Calculated properties

We ran PBE+D3(BJ) on a 2D sheet of orthorhombic CrI₂ (Cmc2₁) (1 layer) and found that its highest spin moment of any atom is 3.438 μ_B.
We ran DFT (PBE) on a neutral Cl vacancy defect (VCl) in Ca₃Cl₃P perovskite (28-atom cell) and found that its highest spin moment of any atom is 0.034 μ_B.
We ran DFT (PBE) on tetragonal NiO₆Sr₂W(100) (I4/m) (8.4 Å film) (remark: not the ground state) and found that its highest spin moment of any atom is 1.495 μ_B.
We ran HSE06 hybrid DFT on TiNbO4 (I-4m2) and found that its highest spin moment of any atom is 0.455 μ_B.
We ran DFT (PBE) on tetragonal Ba₄O₁₂RuSn₂Ti (I4/mmm) and found that its highest spin moment of any atom is 1.373 μ_B and its Ba₂SnTiO₆–Ba₂SnRuO₆ mixing energy (P4/mmm endmembers as reference) is -4.510 meV/atom.
When a 2D sheet of CrI₃ is calculated with WC, the highest spin moment of any atom is 2.779 μ_B.
We ran DFT-LDA on Li at the Ni position (LiNi) in rock-salt NiO (12.5% Li) (remark: not the ground state; doubtful) and found that its highest spin moment of any atom is 1.363 μ_B.
We ran DFT (PBEsol) on O at the F position (OF) (1-fold site) in tetragonal AlF₄Tl (I4/mcm) (1 in 16) and found that its highest spin moment of any atom is 0.278 μ_B.
When Zr at the vanadium position (Zr_V) in tetragonal LaO₄V (1 in 6) is calculated with DFT (PBE), the highest spin moment of any atom is 0.106 μ_B.
When trigonal As₂Cd₂Eu(0001) (P3̄m1) (14.5 Å film) is calculated with DFT (PBE), the highest spin moment of any atom is 6.603 μ_B.
We ran HSEsol on TiWCN (P3m1) and found that its highest spin moment of any atom is 0.726 μ_B.
We ran DFT (PBEsol) on the (100) surface of TiVO4 (P-421m) (9.1 Å film) and found that its highest spin moment of any atom is 0.978 μ_B.